r2SCAN+SOC gives the NaCrSe<sub>2</sub> (11-20) surface in R3m (3.7 Å slab) a maximum local spin moment of 3.222 μB and a largest single-atom μ<sub>orb</sub> (magnitude) of 0.005 μB.